{"formula": "MgHg3S2Te2", "sg": "R3m", "case": "-1% isotropic strain within the (0001) plane", "xc": "HSE06", "average volume per atom [A^3/atom]": 29.7}
{"formula": "MoCo2", "sg": "Immm", "case": "+1% isotropic strain within the (001) plane", "xc": "r2SCAN", "average volume per atom [A^3/atom]": 12.5}
{"formula": "GaTaO4", "sg": "Cmmm", "xc": "HISS", "average volume per atom [A^3/atom]": 10.7}
{"formula": "LaAg2Al2", "sg": "I4/mmm", "case": "1.5 GPa", "xc": "HSEsol", "average volume per atom [A^3/atom]": 20.7}